## V_O near the nitrided SiO₂/polar-face 4H-SiC interface, in amorphous SiO₂, 2.3 Å from interface 2 (nitrided SiO₂ on C-face 4H-SiC(0001̄)), site bonded to 2 Si
TASK results
remark: one site in one model; a metastable level in HSE06; not converged with the cell's size; the same calculation in HSE06 missed its lab check
position of the +2/+1 charge transition level relative to the valence-band maximum of 4H-SiC: 1.09 eV